LiAgCu₂I₄ in I4̄2m | r²SCAN | calculated smallest direct gap: 2.05 eV | calculated band gap including spin-orbit coupling: 1.92 eV
aluminum antimonate in P4̄2₁m, (110) slab | r2SCAN+rVV10 | specific surface energy: 1.6 J m-2
zinc selenate in I4̄ | HSE06 | calculated smallest direct gap: 5.75 eV | calculated band gap including spin-orbit coupling: 5.27 eV
Li₂PbW₃O₁₂ in P2/c | r2SCAN+U | mean atomic volume: 12 A^3/atom
ZnInAlSnN₄ in Pc | r²SCAN | electronic part of the relative permittivity at the r²SCAN level: 6.09
Mo₃Te₃I in R3̄ | r²SCAN | B_0: 37 GPa
ScTaGe in Pnma | r²SCAN (remark: the magnetic order is undecided) | magnetic moment: 0.2 μB/atom
tungsten disulfide in P6₃/mmc | HSE06+D3 | magnetic moment: 0.0 μB/atom
Cs₂S₄O₁₃ in P1̄ | r2SCAN+rVV10 | mass per unit volume: 3.26 g/cm3 | signed distance to the hull of all other phases (positive above): -3 meV atom⁻¹ | atomization energy per atom: 4.28 eV atom⁻¹
copper aluminum disulfide in Pna2₁, (210) slab | r2SCAN+rVV10 | specific surface energy: 0.8 J m-2
Hf₃PbB₄ in P6̄m2 | RPA on RPBE's orbitals, for r2SCAN's lowest face | RPA surface energy: 1.66 J m-2
tantalum disulfide in Pmma | r2SCAN+rVV10 | mass per unit volume: 6.67 g/cm3 | signed distance to the hull of all other phases (positive above): 50 meV atom⁻¹ | atomization energy per atom: 5.99 eV atom⁻¹ | DOS at E_F: 0.24 per eV per atom [measured: TaS2 (phase not stated): cohesive energy = 5.87 eV per atom; TaS2 (trigonal): density = 7.1 g/cm³ (powder, pyknometric)]
NiHf₃₁O₆₄ in Cmm2 | r²SCAN | magnetic moment: 0.0 μB/atom
Na₃TlLa₃YSe₈ in R3̄m | r2SCAN+rVV10 | hydrogenic acceptor ionization energy E_A: 35.9 meV | a_B* of a hydrogen-like acceptor: 13.6 angstrom | E_b (hydrogenic donor): 54.8 meV | hydrogenic donor radius: 9.2 angstrom | effective static dielectric constant seen by a point charge: 14.8
Sc₃Hf₂TiC₄ in P3m1 | r²SCAN | B_0: 132 GPa
Cs4Te3Se in Cmmm | G0W0@r2SCAN (with r2SCAN's spin-orbit coupling added) | calculated spin-orbit-corrected G0W0 minimum direct gap: 2.13 eV | lowest direct bandgap relative to the fundamental bandgap (one-shot GW with spin-orbit interaction): 0.27 eV
CaYScO4 in Pnma | r²SCAN | B_0: 126 GPa
KLaWO5 in P212121 | r²SCAN | B_0: 45 GPa
Cu₂GaAlS₄ in I4̄ | HSE06 | magnetic moment: 0.0 μB/atom
ZrNbRu₂ in Fm3̄m | r²SCAN (remark: the magnetic order is undecided) | maximum on-site magnetic moment: 0.18 μ_B | net magnetization: 0.05 T | magnitude of the spin polarisation of the Fermi-level density of states: 41 % | energy gain of the FM state over the most stable alternative spin configuration: 1 meV per magnetic atom
Sc₃SbS₃ in I4₁32 | r²SCAN | B_0: 65 GPa
VRu₃Ir₂ in Cmcm, (001) slab | r²SCAN | specific surface energy: 2.8 J m-2
MgZr₃N₄ in P6₃/mmc | r²SCAN | B_0: 220 GPa
trigonal yttrium oxyfluoride | PBEsol, at the ground state's structure | estimated E_C − E_5d(Ce³⁺): 0.68 eV